Simulation summary

[r²SCAN] intermetallic Nb6VIn (space group Pm-3, #200): niobium site moment = -0.04 Bohr magnetons, vanadium site moment = 1.35 Bohr magnetons